rVV10 predicts that Zr2VTe6 [C2/m] has a net moment of 0.18 μB per atom. PBEsol predicts that a slab model of the (110) surface of YScAuAg (thickness of about 10 Å, with substitution of the outermost Ag by Mg) has a mean distance to the nearest neighbour of 2.857 Å, a height between the outermost atoms of 7.970 Å and a distance from a replaced site to the nearest atom of the rest of the film of 2.975 Å. AM05 predicts that β-LiPb has a density of states within about 0.4 eV of the Fermi level of 0.359 states/eV per atom. PBEsol+D3 predicts that the (100) surface of BaZn2Si2 [I4/mmm] (t_film = 6.7 Å) has a work function of 3.63 eV. PBEsol gives Bi substituting for Sn in MgPbSnSe3 [P3m1] (1 in 4) a calculated gap between filled and empty levels of 0.000 eV. rev-vdW-DF2 gives aluminum trichloride (AlCl3) [R-3] an energy of formation of -1.71 eV per atom. As measured, AlCl3 (hexagonal) has a formation enthalpy of -704.2 kJ/mol (298 K). r²SCAN gives the (0001) surface of Mg2PtAl [P6_3/mmc] (t_film = 12.9 Å) a density of states within about 0.2 eV of the Fermi level of 0.288 states/eV per atom. SCAN predicts that Co-site Ge in β-cobalt monoaluminide (1 of 16 replaced) (remark: doubtful: it includes the strain energy of another functional's geometry) has a substitution energy of 2.66 eV. HISS predicts that PbSnSSe [Pm] has a calculated band gap of 1.18 eV. r2SCAN+rVV10 gives vanadium-site Mn (14-fold site) in V8W [I4/mmm] (1 of 24 replaced) a density of states within about 0.4 eV of the Fermi level of 1.308 states/eV per atom. SCAN+rVV10 predicts that BaHfSe3 [P-1] (remark: doubtful: it includes the strain energy of another functional's geometry) has an energy of formation of -1.84 eV per atom. r²SCAN gives a neutral missing Ca atom in ordered Sr0.5Ca0.5Bi3 [P4/mmm] (32-atom host supercell) a mean outward shift of the defect site's first shell of neighbours of -0.112 Å and a largest shift of a host atom of 0.155 Å. HSE06 predicts that the (100) surface of LuPd2Si [Pnma] (3.6 Å film) has a density of states within about 0.2 eV of the Fermi level of 0.450 states/eV per atom. PBEsol+D3 gives ordered MgGeP0.5Sb1.5 [C2] a mean electron mass of 0.06 electron masses. vdW-DF gives an isolated sheet of Tl4ZrSe4 [C2/m] (thickness 1 layer) an ionization potential of 4.56 eV. HISS gives the (100) surface of MgZn2S2Te [Imm2] (t_film = 6.0 Å) an ionization potential of 5.93 eV. r²SCAN gives a slab model of the (100) surface of ZrCoPt2 (film thickness ca. 8 Å, Miller indices {110} in the underlying tetragonal lattice, Fe substitution at the outermost Co positions) a work function of 4.24 eV. r²SCAN gives the (101) surface of AuAg2S2 [I4/mmm] (t_film = 10.8 Å) a mean distance to the nearest neighbour of 2.396 Å, a distance between the film's outermost nuclei of 9.088 Å and a shortest distance between two atoms of 2.284 Å. LDA predicts that Mg substituting for Na in Na2SnF6 [P-31m] (1 in 6) has a calculated widest gap near the Fermi level of 4.320 eV and a calculated gap between filled and empty levels of 0.000 eV. HSE12+SOC predicts that the (100) surface of Cd2HgSe2Te [Imm2] (t_film = 11.0 Å) (remark: doubtful: it includes the strain energy of another functional's geometry) has a surface energy of 0.23 J/m². LDA gives U3FePt2Ga3 [P-6] a volume of 17.2 Å³ per atom. HSE06 gives the (110) surface of TaFe [Pm-3m] (t_film = 6.4 Å) a calculated band gap of 0.00 eV. MACE-MPA-0 (machine-learned potential) gives Ba2HfZrSn4O14 [C2] a volume of 16.7 Å³ per atom. HSE06 predicts that Ta substituting for Y in Y2HfN3 [I4/mmm] (1 in 10) (remark: doubtful: it includes the strain energy of another functional's geometry) has a substitution energy of 1.83 eV. r²SCAN gives O-site As (next to 1 Fe) in K2NaFeO3 [Cmme] (1 of 12 replaced) (remark: doubtful) a calculated widest gap near the Fermi level of 0.825 eV. r²SCAN predicts that the (110) surface of Hf5MnRh4 [P4/mmm] (t_film = 9.0 Å) has a mean distance to the nearest neighbour of 2.688 Å, a distance between the film's outermost nuclei of 7.122 Å and a shortest distance between two atoms of 2.603 Å. HSE06 predicts that a neutral missing Ga atom (site 2 of 3) in Ba2Zn3Ga4Sn [P-4m2] (30-atom cell, μi = μi(pure element)) (remark: doubtful: it includes the strain energy of another functional's geometry) has a defect formation energy of 0.93 eV. HSE06 predicts that TaTiNb22 [C2/m] has a density of states within about 0.4 eV of the Fermi level of 1.197 states/eV per atom. r2SCAN+D3(BJ) gives Hf4SSe7 [P3m1] a lattice constant a of 3.730 Å and a lattice constant c of 24.62 Å. SCAN+rVV10 gives Ir-site Co in CrFe4Ir [F-43m] (1 of 4 replaced) (remark: doubtful: it includes the strain energy of another functional's geometry) a substitution energy of 0.67 eV. r²SCAN gives V substituting for Al in C11b Cr2Al [I4/mmm] (1 in 9) a substitution energy of 0.18 eV. r2SCAN+rVV10 gives AgCo2NiF8 [Cmmm] (remark: not the ground state) a largest spin moment on one atom of 2.861 μB.